First-principles data

[optB88-vdW//rev-vdW-DF2] dissociation of adsorbed HCOOH into adsorbed CHOH and O on CH2CHCH2-precovered Ru(0001) (2.9 CH2CHCH2 per nm²), 1.02 nm² cell (remark: not checked against measurements; an adsorbed state may be short-lived): reaction energy E_rxn, non-interacting separate adsorbates = -0.31 eV